First-principles data

* (NH4)2VOF4 (space group Pna21): r2SCAN+U+rVV10 other spins edge below the valence band top 2.47 eV, other spins edge above the conduction band bottom 0.75 eV
* NaTl2WF6 (space group C2/m): r2SCAN+U other spins edge below the valence band top 2.57 eV, other spins edge above the conduction band bottom 0.15 eV
* SrHgPaCl6 (space group P-31c): r2SCAN+rVV10 other spins edge below the valence band top 0.81 eV, other spins edge above the conduction band bottom 0.40 eV
* CsNp(PO4)2 (space group P-3): r2SCAN+U other spins edge below the valence band top 0.25 eV, other spins edge above the conduction band bottom 0.72 eV
* Ce4OS4Cl2 (space group Cmc21): r2SCAN other spins edge below the valence band top 1.61 eV, other spins edge above the conduction band bottom 0.69 eV
* K2CeAlSi4O12 (space group C2/c): r2SCAN+U other spins edge below the valence band top 3.06 eV, other spins edge above the conduction band bottom 0.05 eV
* CrPaSe4 (space group C2/c): r2SCAN other spins edge below the valence band top 0.32 eV, other spins edge above the conduction band bottom 0.44 eV
* Rb4Ce3PuS8 (space group R-3m): r2SCAN+rVV10 other spins edge below the valence band top 2.11 eV, other spins edge above the conduction band bottom 0.64 eV
* Ca(VO)2(PO4)2·4H2O (space group P1): r2SCAN+U other spins edge below the valence band top 1.48 eV, other spins edge above the conduction band bottom 0.75 eV
* C22H40N6NiO2 (space group P-1): r2SCAN+rVV10 other spins edge below the valence band top 0.77 eV, other spins edge above the conduction band bottom 0.52 eV
* LiGdP2S6 (space group P-1): r2SCAN other spins edge below the valence band top 0.04 eV, other spins edge above the conduction band bottom 0.17 eV
* BaSrNiF6 (space group P-31c): r2SCAN+U other spins edge below the valence band top 0.12 eV, other spins edge above the conduction band bottom 0.14 eV